DFT results

Crystal  Space group  Case  Theory  Remark  Result
AsSbSTe2  -  ultrathin sheet, biaxial in-plane strain ε = +1.6%  PET-OMat-S+D3(BJ) (machine-learned potential)  -  energy relative to the unstrained cell 3.021 meV/atom; mean in-plane stress, positive in tension 1.080 N/m
BaS  P63/mmc, no. 194  uniaxial strain ∥ [1-100]: +1.6%  PET-OMat-S (machine-learned potential)  -  energy relative to the unstrained cell 1.411 meV/atom; uniaxial stress, positive in tension 0.832 GPa
MoW5NbTa  R3m, no. 160  +0.8% equibiaxial strain in (0001)  PBEsol  -  energy relative to the unstrained cell 2.665 meV/atom; mean in-plane stress, positive in tension 3.652 GPa
AlBN2  P3m1, no. 156  (0001) in-plane biaxial strain of +4.5%, no out-of-plane cell relaxation  PW91  -  energy relative to the unstrained cell 54.86 meV/atom; mean in-plane stress, positive in tension 21.04 GPa
Ga2In3Sb5  Cm, no. 8  +2.4% strain along the [100] axis, no transverse cell relaxation  PET-MAD-S 1.6+D3(BJ) (machine-learned potential)  -  energy relative to the unstrained cell 4.837 meV/atom; uniaxial stress, positive in tension 2.001 GPa
B2 RuV  -  +1% equibiaxial strain in (001)  SevenNet-l3i5 (machine-learned potential)  -  energy relative to the unstrained cell 2.158 meV/atom; mean in-plane stress, positive in tension 2.549 GPa
Bi3SbSe2Te4  -  ultrathin sheet, biaxial in-plane strain ε = -0.75%  PBEsol  -  energy relative to the unstrained cell 0.988 meV/atom; mean in-plane stress, positive in tension -0.598 N/m
TiTaW6  Pmmm  +1.6% biaxial strain in the (001) plane, other dimensions held  PET-MAD-S 1.6 (machine-learned potential)  -  energy relative to the unstrained cell 12.20 meV/atom; mean in-plane stress, positive in tension 7.316 GPa
alpha-SnCsBr3  -  uniaxial strain ∥ [110]: +2%  PET-OMat-S (machine-learned potential)  -  energy relative to the unstrained cell 0.828 meV/atom; uniaxial stress, positive in tension 0.327 GPa
LuAlLa2O6  Pm, no. 6  +0.8% equibiaxial strain in (001)  PBE  -  energy relative to the unstrained cell 0.672 meV/atom; mean in-plane stress, positive in tension 0.733 GPa
TiSi2O6  C2, no. 5  +1.6% strain along the [010] axis, no transverse cell relaxation  rigid-ion Morse (force field)  -  energy relative to the unstrained cell 0.728 meV/atom; uniaxial stress, positive in tension 1.008 GPa
Al2TeSe  P-6m2, no. 187  shear strain of +1.5% between the [11-20] and [0001] directions  PBEsol+D3  doubtful: it includes the strain energy of another functional's geometry  energy relative to the unstrained cell 0.195 meV/atom
Pd2CoNiO4  P2/m  -4.5% uniaxial strain along [001], other dimensions held  PET-OMat-S (machine-learned potential)  -  energy relative to the unstrained cell 36.49 meV/atom; uniaxial stress, positive in tension -24.67 GPa
ZnGeN2  R3m, no. 160  -0.8% equibiaxial strain in (0001)  PET-OMAD-S (machine-learned potential)  -  energy relative to the unstrained cell 1.668 meV/atom; mean in-plane stress, positive in tension -2.901 GPa
ZrS2  -  ultrathin sheet, biaxial in-plane strain ε = +2%  PBE  -  energy relative to the unstrained cell 7.563 meV/atom; mean in-plane stress, positive in tension 1.662 N/m
orthorhombic NaTaO3  Pnma  +1% uniaxial strain along [001]  PET-OMat-S (machine-learned potential)  -  energy relative to the unstrained cell 0.777 meV/atom; uniaxial stress, positive in tension 2.015 GPa
Co3NiSi8  Cmmm, no. 65  (010) in-plane biaxial strain of +1.6%, no out-of-plane cell relaxation  CHGNet 0.3.0 (machine-learned potential)  -  energy relative to the unstrained cell 6.844 meV/atom; mean in-plane stress, positive in tension 5.223 GPa
Al7P3As2Sb2  R3m, no. 160  (0001) in-plane biaxial strain of -4.5%, no out-of-plane cell relaxation  WC  -  energy relative to the unstrained cell 54.62 meV/atom; mean in-plane stress, positive in tension -8.537 GPa
Pt3MgN3F3  Pm, no. 6  (001) in-plane biaxial strain of -3%, no out-of-plane cell relaxation  PET-MAD-S 1.6 (machine-learned potential)  -  energy relative to the unstrained cell 31.77 meV/atom; mean in-plane stress, positive in tension -12.79 GPa
Zr3S4  Cmmm, no. 65  (100) in-plane biaxial strain of +3%, no out-of-plane cell relaxation  PET-OMat-S (machine-learned potential)  -  energy relative to the unstrained cell 23.18 meV/atom; mean in-plane stress, positive in tension 5.878 GPa
GaInCu2O4  P-3m1, no. 164  +1.2% equibiaxial strain in (0001)  MACE-MPA-0 (machine-learned potential)  -  energy relative to the unstrained cell 2.483 meV/atom; mean in-plane stress, positive in tension 2.524 GPa
Mo2Ti5C3N4  Imm2, no. 44  -3% equibiaxial strain in (100)  PBEsol  -  energy relative to the unstrained cell 37.56 meV/atom; mean in-plane stress, positive in tension -21.59 GPa
rock-salt PbS  -  uniaxial strain ∥ [111]: +1.2%  PBEsol  -  energy relative to the unstrained cell 0.604 meV/atom; uniaxial stress, positive in tension 0.652 GPa
Sn2SSe  P4/mmm, no. 123  +1.6% strain along the [100] axis, no transverse cell relaxation  PBE  -  energy relative to the unstrained cell 1.777 meV/atom; uniaxial stress, positive in tension 1.319 GPa